With r²SCAN, we obtain for Bi2CuO4 (I4/mmm) a distance to the next valence band of its spin of 0.02 eV.
Calculations on Pb3Sr5 (I4/mcm) with r²SCAN yield a volume of 39.1 Å³ per atom.
With r²SCAN, we obtain for CrRhAs2 (Pmn21) a nearest neighbours (Cr–As) of 2.45 Å and a nearest neighbours (Rh–As) of 2.47 Å.
With r2SCAN+rVV10, we obtain for Ag2KSbSe4 (I-42m) a calculated least direct gap with spin-orbit coupling of 0.63 eV.
With r²SCAN, we obtain for Al3Ga5Ba2 (Ibam) a mean interband ε2 from 800 to 2500 nm of 29.
With r²SCAN, we obtain for double perovskite TaLa2NaO6 a hole mass (along b) of 3.2 m_e, a hole mass (at 7° from c) of 5.1 m_e and a hole mass (at 7° from the normal to the bc plane) of 7.5 m_e.
With r2SCAN+rVV10, we obtain for (H3O)NO3 (hydronium nitrate) (Pna21) a nearest neighbours (H–O) of 1.02 Å and a nearest neighbours (N–O) of 1.25 Å.
With r²SCAN, we obtain for Ti4Fe3Pt (P4/mmm) a unscreened plasma energy of free electrons of 4.50 eV, a lowest plasmon of 13.99 eV, a sunlight absorbed by an opaque piece of 43 %, a daylight through a 10 nm film of 25 %, a width of hyperbolic range of 0.00 eV and a mean interband ε2 from 800 to 2500 nm of 33.
With r2SCAN+rVV10, we obtain for Ba5Sb4 (Cmce) a mean Bader basin volume (Ba) of 31.0 Å³ and a mean Bader basin volume (Sb) of 52.8 Å³.
Calculations on Sc8Ga2Al (Immm) with r²SCAN yield a formation energy of -0.33 eV per atom.
With r²SCAN, we obtain for Au4Cu5Mn (C2/m) a plasma frequency of 5.50 eV, a rms Fermi velocity of 7.64 ×10⁵ m/s, a resistivity times mean free path of 13.1 ×10⁻¹⁶ Ω m², a lowest plasma frequency of 5.41 eV, a highest plasma frequency of 5.58 eV and a resistivity times mean free path along best axis of 12.7 ×10⁻¹⁶ Ω m².
Calculations on Pt3Mg5 (C2/m) with r²SCAN yield an interband ε2 (3 eV) of 9.7 and an interband ε2 (5 eV) of 4.4.
Calculations on Zn8Cu (I4/mmm) with r²SCAN yield an interband ε2 (0.5 eV) of 22, an interband ε2 (0.75 eV) of 58, an interband ε2 (1 eV) of 65, an interband ε2 (1.25 eV) of 45, an interband ε2 (1.5 eV) of 24 and an interband ε2 (2 eV) of 10.
With r2SCAN+rVV10 shifted to the HSE06 gap, we obtain for C13H8ClCuN5O (P21/m) a refractive index at long wavelengths of 1.85, an electronic permittivity of 3.43, a refractive index at 589 nm of 1.90, a birefringence at long wavelengths of 0.492, a birefringence at 589 nm of 0.538 and a Abbe number of 25.
Calculations on Sn2Pd5LaCa (P4/mmm) with r²SCAN yield a unscreened plasma energy of free electrons of 4.41 eV, a least unscreened plasma energy over polarisations of 3.63 eV, a lowest plasmon of 11.82 eV, a sunlight absorbed by an opaque piece of 42 %, a daylight through a 10 nm film of 23 % and a width of hyperbolic range of 0.00 eV.
Calculations on PtCrV6 (Amm2) with r²SCAN yield a shear modulus of 75.8 GPa, a Young's modulus of 199 GPa, a Poisson ratio of 0.31, a density of 8.66 g/cm³, a hydrostatic bulk modulus of 178 GPa and a universal anisotropy index of 0.13.
With r2SCAN+rVV10, we obtain for CsHg2InCl8 (P-1) a formation energy of -1.28 eV per atom.
With r2SCAN+rVV10, we obtain for YLaTe2 (R3m) a nearest neighbours (Y–Te) of 3.02 Å and a nearest neighbours (La–Te) of 3.20 Å.
Calculations on Sc3Zr3RuTe2 (P-62m) with r²SCAN yield a nearest neighbours (Zr–Ru) of 2.67 Å and a nearest neighbours (Sc–Te) of 3.04 Å.
With r²SCAN, we obtain for SnRhY2Si (C2/m) an absorption of a small sphere in water (400 to 700 nm) of 15 μm²/μm³ and an absorption of a small sphere in water (700 to 1350 nm) of 6.3 μm²/μm³.
Calculations on VO2 (Pca21) with HSE06 yield a calculated band gap of 2.06 eV. As measured, VO2 (P21/c) has a band gap of 0.6 eV.
Calculations on BaAuSbSe3 (P21/m) with r2SCAN+rVV10 yield a distance to the next valence band of 0.43 eV.
With r²SCAN, we obtain for ScY3O (Pm-3m) an elastic constant (C11) of 93.8 GPa, an elastic constant (C12) of 51.8 GPa and an elastic constant (C44) of 54.9 GPa.
With r²SCAN, we obtain for ZnAgLa4 (P4/mmm) a magnetic moment of 0.38 μB per atom.
Calculations on YNaP2S6 (P-1) with r²SCAN yield an electron mass (at 40° from the normal to the ab plane) of 0.74 m_e, an electron mass (at 7° from the normal to the bc plane) of 1.5 m_e and an electron mass (at 41° from b) of 2.0 m_e.
Calculations on Ti4Zr (I4/m) with r²SCAN yield a field gradient Vzz (Zr) of -0.62 ×10²¹ V/m², a field gradient's asymmetry (Zr) of 0.00, a quadrupole coupling size (Zr) of 2.62 MHz, a highest NQR line (Zr) of 0.786 MHz, a field gradient Vzz (Ti) of 1.11 ×10²¹ V/m² and a field gradient's asymmetry (Ti) of 0.77.
With r²SCAN, we obtain for Hf2Pd9Pt (P4/mmm) an absorption of a small sphere in water (400 to 700 nm) of 10 μm²/μm³ and an absorption of a small sphere in water (700 to 1350 nm) of 4.8 μm²/μm³.
With r²SCAN, we obtain for Al12ZrMg16 (R3m) a formation energy of -0.05 eV per atom.
With r²SCAN, we obtain for GaZn2Ag4 (Cmmm) a permittivity at 633 nm (ε1) of -5.7 and a permittivity at 633 nm (ε2) of 17.
With r2SCAN shifted to the HSE06 gap, we obtain for CrLu2H6 (Fm-3m) a direct absorption at 589 nm of 12 per μm and an efficiency of an ideal solar cell 0.5 μm thick by direct absorption of 28.3 %.
Calculations on Al4ZrLa (F-43m) with r²SCAN yield a states at the Fermi level per eV per atom of its element (La 5d) of 0.48, a states at the Fermi level per eV per atom of its element (La 4f) of 0.035, a states at the Fermi level per eV per atom of its element (Zr 4d) of 0.91 and a states at the Fermi level per eV per atom of its element (Al 3p) of 0.058.
Calculations on TaRh2Zn (I4/mmm) with r²SCAN yield a mean Bader charge (Ta) of 1.51 e, a mean Bader charge (Rh) of -0.91 e and a mean Bader charge (Zn) of 0.31 e.